- ScTaN (P4/nmm), (001) surface: RPBE adsorption energy of O by RPBE 1.15 eV
- O₄TiV₂ (P1): r2SCAN density 4.96 g/cm³, energy above competing phases 86 meV/atom, cohesive energy 6.32 eV/atom, states at Fermi level 0.25 per eV per atom
- NaSe₂Si (P1̄): derived from HSE06, and from the study of doping limits (r²SCAN+rVV10, against HSE06's band edges) span between the two doping limits 1.63 eV
- AlFeNa₂O₄ (C222₁): r²SCAN+U magnetic moment 0.00 μB per atom
- La17GdCu6O36 (Cm): r²SCAN+U (remark: the magnetic order is undecided) largest atomic moment 6.83 μB, magnetisation 0.09 T, lead of parallel spins over the best other order 0.0 meV per magnetic atom
- CuLi₁₅Ni₄O₃₂P₈ (P1): r²SCAN+U bulk modulus 57 GPa
- GaCr3Te8 (R-3m): r²SCAN+rVV10 density 6.23 g/cm³, cohesive energy 3.13 eV/atom, states at Fermi level 0.392 per eV per atom
- B2 RhSc(110) surface: r2SCAN work function 3.98 eV